HSE06 on r2SCAN geometries run on amorphous In-Zn-O with In:Zn = 1:5, O atom (bonded to 2 In and 2 Zn; 3.45 Å from the defect) at an O vacancy (charge +2; the missing O was bonded to 1 In and 3 Zn; nearest metals Zn at 2.0 Å, Zn at 2.2 Å, Zn at 2.5 Å, In at 2.6 Å and In at 3.3 Å) (remark: such values missed their lab check; a learned potential made the glass; the sign means little, as η is near 1) finished: NQCC C_Q for ¹⁷O = -1.10 MHz
HSE06 on r2SCAN geometries run on amorphous In-Ga-O with In:Ga = 2:1, O atom (bonded to 4 In; 2.80 Å from the defect) at an O vacancy (charge +2; the missing O was bonded to 3 In and 1 Ga; nearest metals In at 2.3 Å, Ga at 2.4 Å, In at 2.5 Å, In at 3.2 Å and Ga at 3.5 Å) (remark: such values missed their lab check; a learned potential made the glass) finished: NQCC C_Q for ¹⁷O = -3.78 MHz